c-Si, silicon self-interstitial (Si_i), charge +1, spin 1/2, about C3v symmetry, nucleus: Si with 5 Si at 2.35 to 2.47 Å, 2.41 Å from the atom with the most spin, mean of 3 alike | PBEsol on HSE06 geometries (remark: this charge is never the stable one; the isotropic part lacks core polarization) | A_iso(²⁹Si) -34.6 MHz | anisotropic ²⁹Si hyperfine constant b (A∥ = a + 2b) -2.66 MHz